Simulation summary

r2SCAN run on nickel monophosphide in Pbca, no. 61, (010) facet, treated as non-magnetic finished: work function φ = 5.19 eV
r2SCAN run on La2MgCo2 in P4/mbm, (001) surface finished: work function φ = 2.19 eV
r2SCAN run on FeIr2 in Immm, (013) surface finished: work function φ = 5.31 eV
r2SCAN+rVV10 run on NiGeSb in P2₁/c, no. 14, (100) facet, alternative termination, non-spin-polarized finished: work function φ = 4.70 eV
r2SCAN run on Mn4FeGe in Cmmm, (131) surface finished: work function φ = 4.29 eV
r2SCAN run on Mn₂Ru₃Al₆ in I4/mmm, no. 139, (001) facet finished: work function φ = 4.04 eV
r2SCAN run on Ti₃Cu₄ in I4/mmm, no. 139, (112) facet finished: work function φ = 3.97 eV
r2SCAN run on Zr₆PtSn in Pm-3, no. 200, (110) facet finished: work function φ = 3.24 eV